| crystal | space group | system | method | remark | solute–vacancy binding energy (positive = attractive) [eV] |
|---|---|---|---|---|---|
| NbAl3 | I4/mmm | Ca migration by the vacancy mechanism, on Al's site, paired with a vacancy of Al | RPBE on r²SCAN geometries | not checked against measurements | 0.05 |
| TaSi2 (tantalum disilicide) | P6222, #180 | palladium diffusing by the vacancy mechanism, on the Si sublattice, in a pair with one Si vacancy | r2SCAN | not checked against measurements | 0.00 |
| VN (vanadium nitride) | P-6m2, #187 | lanthanum diffusing by the vacancy mechanism, on the V sublattice, in a pair with one V vacancy | PBEsol on r²SCAN geometries | not checked against measurements; a structure wasn't relaxed in its final electronic state | 2.37 |
| NbC (niobium monocarbide) | Fm-3m, #225 | osmium diffusing by the vacancy mechanism, on the Nb sublattice, in a pair with one Nb vacancy | optB86b-vdW on r²SCAN geometries | not checked against measurements | 0.29 |
| MoC | P-6m2 | Ge migration by the vacancy mechanism, on C's site, paired with a vacancy of C | r2SCAN | not checked against measurements | 0.22 |
| ZrC (zirconium carbide) | Fm-3m, #225 | indium diffusing by the vacancy mechanism, on the Zr sublattice, in a pair with one Zr vacancy | RPBE on r²SCAN geometries | not checked against measurements | 2.68 |
| RuAl (ruthenium aluminide) | Pm-3m, #221 | antimony diffusing by the vacancy mechanism, on the Al sublattice, in a pair with one Al vacancy | RPBE on r²SCAN geometries | not checked against measurements; a structure wasn't relaxed in its final electronic state; the vacancy wasn't relaxed in its final electronic state; in the lowest pair an atom of Ru has filled the Al vacancy and left its own site empty | 0.26 |
| OsAl | Pm-3m, #221 | cadmium diffusing by the vacancy mechanism, on the Os sublattice, in a pair with one Os vacancy | optB86b-vdW on r²SCAN geometries | not checked against measurements | 0.26 |